{"compound": "Ta", "space_group": "Im-3m", "system": "step along [001] on the (110) surface, unreconstructed, one layer high, from the vicinal (750) surface with terraces 13.9 Å wide", "method": "RPBE on rescaled PBEsol geometries", "remark": "such dipoles came out smaller than the few measured ones", "dipole moment per step-edge period μ_step (positive for a work function decrease) [D]": 0.469}
{"compound": "substitutional Cd at the Σ5(210)[001] symmetric tilt grain boundary in fcc Al", "system": "one Cd atom per 0.18 nm² of GB area, tension normal to the GB at 0 K, lateral lattice parameters fixed, 32-site bicrystal, minimum width 4.0 Å, GB spacing 15 Å", "method": "DFT (r2SCAN)", "remark": "not checked against measurements; usually a few % past an instability", "ideal strength in tension, taken as the highest normal stress [GPa]": 8.0}
{"compound": "antipolar Pbca-ZrO2 with 3.12% of the host cations replaced by carbon", "system": "zero pressure, one Zr31CO64 SQS", "method": "DFT-LDA", "remark": "not checked against measurements", "theoretical E_gap (counting any defect levels) [eV]": 3.46}
{"compound": "SiFI3 on Si-terminated hexagonal MoSi2(10-11)", "method": "rev-vdW-DF2", "remark": "this method missed its lab check on binding energies", "Gibbs adsorption energy within the harmonic approximation at 200 °C and 10 Pa [eV]": 0.66, "Gibbs adsorption energy within the harmonic approximation at 300 °C and 10 Pa [eV]": 0.93, "Gibbs adsorption energy within the harmonic approximation at 400 °C and 10 Pa [eV]": 1.20}
{"compound": "Rh(111) with a terrace O density of 1.0 per nm²", "system": "etch step *Rh + *O → RhO(g) (the Rh is an adatom, and takes O from the terrace), lateral cell area of 0.99 nm²", "method": "RPBE//r2SCAN+rVV10", "remark": "not checked against measurements; its electronic state is in doubt; r2SCAN+rVV10's magnetism here may be an artefact; the open-shell product is less sure", "reaction energy to the separated products [eV]": 3.27, "desorption energy of the product molecule [eV]": 3.06}
{"compound": "free-standing (001) slab of monoclinic (P21/c) Hf0.5Zr0.5O2 with 6 cation layers", "system": "alternating Hf/Zr layers, coverage of 1 H2O per 27 Å² surface cell on each side", "method": "HSE06 on r2SCAN+rVV10 geometries", "remark": "not checked against measurements", "ΔE vs. bulk m-phase (P21/c) and free H2O at 0 K [meV per cation]": 118.3, "polymorph energy of the bulk from which the slab was cut, measured from the monoclinic (P21/c) bulk [meV per cation]": 0.1}
{"compound": "InGaZnO4", "space_group": "P2/m", "system": "W on In's site next to a vacancy of Ga, Ga and Zn ordered in rows, charge +1, spin 1/2, on the In site with 6 O at a mean 2.19 Å, about C1 symmetry, nucleus: O with 2 Ga at 1.88 to 1.91 Å and 1 Zn at 2.00 Å, 2.59 Å from the atom with the most spin", "method": "hybrid DFT (HSE06)", "remark": "not fully relaxed", "isotropic hyperfine interaction with the oxygen-17 nucleus [MHz]": -7.08, "¹⁷O dipolar hyperfine coupling T (A∥ = a_iso + 2T) [MHz]": -6.80, "quadrupolar coupling constant χ of oxygen-17 [MHz]": 4.98, "EFG asymmetry parameter η": 0.58, "integrated spin magnetization in the atom's Voronoi volume [electrons]": 0.034, "local s-channel spin population (PAW-sphere projection) [electrons]": 0.001}
{"compound": "gas-phase silylation Co(tmeda)Cl2 + Si2H6 → Co(tmeda)(SiH3)Cl + SiH3Cl", "system": "tmeda: tetramethylethylenediamine", "method": "transition-state theory with Eckart tunneling on ωB97M-V//ωB97X-D3(BJ)", "remark": "not checked against measurements", "log10 k at 100 °C (high-pressure limit, k in cm³ molecule⁻¹ s⁻¹)": -33.8, "log10 k at 200 °C (high-pressure limit, k in cm³ molecule⁻¹ s⁻¹)": -30.0, "log10 k at 300 °C (high-pressure limit, k in cm³ molecule⁻¹ s⁻¹)": -27.4, "log10 k at 400 °C (high-pressure limit, k in cm³ molecule⁻¹ s⁻¹)": -25.6}
{"compound": "GaF3(01-12) with one added GaF3 unit", "system": "reaction Ga* + 3 F* + SiCl4(g) → GaF2Cl(g) + SiFCl3(g) at the added Ga atom (originally bonded to 6 F), lateral cell area of 2.01 nm²", "method": "r2SCAN+rVV10", "remark": "this method missed its lab check on which materials etch", "overall reaction energy per atom removed [eV]": 2.04}
{"compound": "zinc-blende GaAs", "space_group": "F-43m", "system": "B on Ga's site next to a vacancy of As, in its lowest form at each charge", "method": "hybrid DFT (HSE06)", "remark": "an unsure charge correction", "pressure dependence of the (+3/+1) level above E_V, d(E_T − E_V)/dP [meV/GPa]": -99, "rate of change with pressure of E_C − E_T for the (+3/+1) level [meV/GPa]": 217}
{"compound": "one W atom on free-standing monolayer 1H-WS2 with one W vacancy", "method": "r2SCAN+rVV10", "remark": "not checked against measurements; the atom falls into the opening, which then holds it; leaving the opening costs more", "ΔE‡ for passage through the sheet, relative to the landing site [eV]": 0.00}
{"compound": "bare Cu(100)", "system": "ordered monolayer of the carboxylic acid C12H24O2 (R-COOH → RCOO* + ½ H2, R = undecyl), 4.51 molecules per nm², 2 per cell", "method": "rev-vdW-DF2", "remark": "this kind of calculation missed its lab check; such changes were mostly too negative", "Φ_coated − Φ_uncoated [eV]": -0.76}
{"compound": "gas-phase reaction SiH3(NiPr2) → SiH4 + iPrN=CMe2", "method": "ωB97M-V//PBE0-D3(BJ)", "remark": "not checked against measurements", "ΔH_298K for the reaction [kJ/mol]": 107.8, "reaction Gibbs energy, Δ_rG, at T = 298 K and p = 1 bar [kJ/mol]": 61, "reaction Gibbs energy, Δ_rG, at T = 500 K and p = 1 bar [kJ/mol]": 29, "reaction Gibbs energy, Δ_rG, at T = 700 K and p = 1 bar [kJ/mol]": -2}
{"compound": "gaseous Te(SiMe3)2", "system": "name: bis(trimethylsilyl)tellurium", "method": "B2GP-PLYP-D3(BJ)//ωB97X-D3(BJ)", "remark": "not checked against measurements", "first vertical ionization energy [eV]": 7.66, "adiabatic ionization potential [eV]": 7.31}
{"compound": "clean (110) surface of molybdenum", "system": "C atom (bonded to H and 2 C, and to Mo of the surface; C-C 1.43 to 1.46 Å, C-surface Mo 2.25 Å; one of 2 alike) of intact adsorbed benzotriazole, adsorbate coverage of 0.89 per nm²", "method": "r2SCAN ΔSCF on r2SCAN+rVV10 geometries", "remark": "its lab check passed, but had no case like this", "C 1s core-level binding energy (CLBE, Fermi-level reference, aligned to one measured peak) [eV]": 284.15}
{"compound": "the gas-phase dissociation SiH(NiPr2) → Si(NiPr2) + H", "method": "PBE0-D3(BJ)//ωB97X-D3(BJ)", "remark": "not checked against measurements", "bond dissociation energy at 0 K [eV]": 3.05}